First-principles data

Q: What does PBEsol+DMFT give for VNiGe in Pnma?
A: The largest persistent d-electron local moment in the paramagnet is 0.423 μB, the instantaneous d-shell moment (maximum over sites) is 1.974 μB and the quasiparticle mass renormalisation is 1.431.

Task: estimate the OFR2 result for TaMn2Si in Fm-3m, No. 225 (remark: doubtful: it includes the strain energy of another functional's geometry).
Answer: ΔEf -0.41 eV atom⁻¹

Task: estimate the DFT (PBEsol) result for a Sr3AsBi(100) slab in Pmmn, No. 59 (7.2 Å film).
Answer: IP 3.74 eV

Task: estimate the WC result for a Sc4Pt3Ga(11-20) slab in R-3m, No. 166 (11.6 Å film) (remark: doubtful: it includes the strain energy of another functional's geometry).
Answer: surface formation energy 1.29 J/m^2

Task: estimate the DFT (PBEsol) result for a neutral Si vacancy defect (Vac_Si) (next to 3 Ni and 6 Ta) in TaNiSi in P-62m, No. 189 (27-atom cell).
Answer: electronic density of states near the Fermi level (within about 0.4 eV) 0.716 states/eV per atom

Task: estimate the PET-OMat-S (machine-learned potential) result for a neutral Pd vacancy (next to 2 Al, 2 Hf and 8 Pd) in HfPd6Al in P4/mmm (32-atom cell, from the pure elements).
Answer: defect formation energy 1.86 eV

Task: estimate the DFT (r2SCAN) result for a Ta2MoPd(110) slab in P4/mmm, No. 123 (4.6 Å film).
Answer: electronic density of states near the Fermi level (within about 0.2 eV) 0.913 states/eV per atom

Q: What does PET-MAD-S 1.6 (machine-learned potential) give for ZnInSiN3 in Cc, No. 9?
A: The B0 is 176 GPa.

Task: estimate the DFT (r2SCAN) result for a P atom occupying a Sb lattice site (P_Sb) in silver antimony sulfide in Pnma, No. 62 (1 in 8).
Answer: substitution energy 0.50 eV

Q: What does r²SCAN+D3(BJ) give for a BaMo2F8(010) slab in Immm, No. 71 (12.5 Å film) (remark: not the ground state)?
A: The surface formation energy is 0.23 J/m^2.

Q: What does r²SCAN+SOC give for a Bi atom occupying a Sn lattice site (Bi_Sn) in SnSi5C6 in Pmm2, No. 25 (1 in 6) (remark: doubtful)?
A: The substitution energy is 3.18 eV.

Q: What does hybrid DFT (HSE06) give for a PtGeSb(001) slab in P21/c, No. 14 (8.8 Å film)?
A: The electronic density of states near the Fermi level (within about 0.2 eV) is 0.379 states/eV per atom.